Simulation summary

* wurtzite AlN alloyed with Ca and Ti at 8.33% and 8.33% of the cation sites, respectively, (0001) film, -3% biaxial strain, one Al₄₀Ca₄Ti₄N₄₈ SQS: r2SCAN+rVV10 mean Born effective charge of N, ⊥ c -2.62 e, mean Z*_zz of N (z ∥ c) -2.78 e
* aqueous conversion of [Zr(NH2O)(OH)(H2O)5]²⁺ (distorted dodecahedral, singlet, ligand bound by 1 O on N and 1 amine N) to [Zr(NH2O)(OH)(H2O)4]²⁺ (pentagonal bipyramidal, singlet, ligand bound by 1 O on N and 1 amine N), balanced by liquid water; ligand, in any protonation state: hydroxylamine: ωB97M-V/SMD//B3LYP-D4 with no outer waters (remark: not checked against measurements) standard Gibbs energy change (ΔG°, 25 °C) -6.0 kJ mol⁻¹
* an isolated pair of neutral Al and Nb atoms, lowest electronic state found: scalar-relativistic r2SCAN energy of the highest occupied orbital at an internuclear distance of 0.5 Å -4.28 eV, energy of the highest occupied orbital at an internuclear distance of 0.6 Å -4.54 eV, energy of the highest occupied orbital at an internuclear distance of 0.7 Å -4.21 eV, energy of the highest occupied orbital at an internuclear distance of 0.8 Å -4.11 eV, energy of the highest occupied orbital at an internuclear distance of 0.9 Å -3.95 eV, energy of the highest occupied orbital at an internuclear distance of 1 Å -3.69 eV
* amorphous ternary oxide containing indium and gallium in a mole ratio of 1 to 1, O atom (bonded to 1 In and 2 Ga; to 2 In and 2 Ga without the defect; 2.99 Å from the defect) at interstitial H (charge -1; as a hydroxyl; nearest metals Ga at 2.4 Å, Ga at 2.5 Å, Ga at 2.5 Å, Ga at 2.8 Å and In at 2.9 Å): r2SCAN (remark: not checked against measurements; a learned potential made the glass; it may ionize in a larger cell; metals trap two of the electrons, and in HSE06 such forms are almost never as stable as charge +1; includes a lasting rearrangement of the glass; without the cell's charged background, about 0.2 eV higher per unit of positive charge; with the core hole its sign may differ) initial-state oxygen 1s core-electron binding energy minus its mean value in the film without defects -0.30 eV, ΔE_B(O 1s, initial state) with respect to the same site in the defect-free cell -0.45 eV
* the reaction Mo(NH2)I4* → Mo(NH2)I3* + I* on Mo/N-terminated β-Mo2N(001): r2SCAN+rVV10//rev-vdW-DF2 (remark: this method puts whole depositions too far uphill; the program warned about an electronic state; close to its periodic image, so may depend on the cell's size) reaction energy for separately adsorbed reactants and products -1.42 eV
* GaCl3 adsorbed on Ru(0001), with a quarter layer of O in hcp hollows (2×2), coverage 0.99 per nm², intact: vdW-DF2 (remark: at best metastable, as a reacted form is lower in r2SCAN+rVV10) d_min(Ga_ads-O_surf) 1.97 Å
* the gas-phase reaction Ge(nPr)Cl3 → GeHCl3 + propene: PBE0-D3(BJ) (remark: not checked against measurements) enthalpy of activation, ΔH‡, at T = 298 K for one step 320.2 kJ mol⁻¹, S_TS − S_reactants at 298 K and 1 bar, single step -7 J/(mol K)
* oxygen vacancy (V_O) close to the interface between amorphous HfO₂ and amorphous InGaZn₄O₇, with the Fermi level at the a-InGaZn₄O₇ VBM and O₂ molecules as reference state, 6.6 Å into a-InGaZn₄O₇ from interface 2, bonds to 1 gallium, 1 indium and 2 zinc: r2SCAN (remark: one site in one model; not checked against measurements) defect formation energy E_f for q = +1 3.03 eV, defect formation energy E_f for q = 0 4.11 eV
* the 180° domain wall on (10-10) in wurtzite ZnSe, the zigzag inversion boundary IDB*, at +3% biaxial strain across the polar axis: r2SCAN+rVV10 (remark: not checked against measurements; small changes of the gap are unreliable) calculated VBM–CBM gap (of a single domain, on the supercell's k-mesh) 1.72 eV, calculated VBM–CBM gap (with the walls, on the supercell's k-mesh) 1.70 eV, valence band maximum relative to that of a single domain 0.02 eV, ΔE_c relative to a single domain 0.01 eV
* C interstitial at SiO₂/4H-SiC interfaces on the two polar faces, 0.6 Å into the amorphous SiO2 from interface 2, the C face, (000-1), of 4H-SiC against SiO2, bonded to 1 C + 2 O at charge +2, bonded to 1 C + 1 H + 1 O + 1 Si at charge -2: HSE06 (remark: one site in one model; includes a wider rearrangement of the stack; this method missed its lab check) defect effective U parameter centered on charge state +1 -0.98 eV, defect effective U parameter centered on charge state 0 3.62 eV
* bare Rh(111), F atom (bonded to 3 Rh of the surface; one of 2 alike) of reacted F2 (split into 2 × F (on Rh)), coverage 1.01 per nm²: r2SCAN ΔSCF on r2SCAN+rVV10 geometries (remark: its lab check passed, but had no case like this; other products may be lower) F 1s core-level binding energy relative to E_F (calibrated against one experimental peak) 682.70 eV
* Ta (Im-3m), Cu migration by the vacancy mechanism, path: the lowest for long-range travel, on Ta's site, paired with a vacancy of Ta: PBEsol (remark: this method missed its lab check) energy barrier to migration with the cell volume changed hydrostatically by -1.5% 1.096 eV, energy barrier to migration with the cell volume changed hydrostatically by +1.5% 1.009 eV, minimum hopping barrier among orientations at ε_biaxial = -2% in the (110) plane 1.083 eV, minimum hopping barrier among orientations at ε_biaxial = +2% in the (110) plane 0.973 eV, activation energy for migration in the most favorable orientation, uniaxially stressed along [100] to -1% strain 1.067 eV, activation energy for migration in the most favorable orientation, uniaxially stressed along [100] to +1% strain 1.055 eV